Calculated properties

With HSE06 + one-dimensional multiphonon theory, we obtain for S substituting for O in α-Al2O3 (net magnetization 0 μB (q = +4), 1 μB (q = +3)) (remark: it has rearranged away from the named sites; one charge is never the lowest (negative U); an unsure charge correction; the carrier changes its orbital on the way; from an extrapolated curve; other routes probably dominate; such values missed their lab check badly, and real capture can be far faster) a direct multiphonon electron capture cross-section at 300 K, charge state +4 of 2.8e-19 cm², a direct multiphonon electron capture cross-section at 150 K, charge state +4 of 2.2e-19 cm², a direct multiphonon electron capture cross-section at 450 K, charge state +4 of 7.2e-19 cm², a nonradiative electron capture coefficient at 300 K, direct multiphonon emission, for a center initially in charge state +4 of 5.3e-12 cm³/s and a thermal activation energy of σ_n near 300 K, electron capture at q = +4 of 0.04 eV.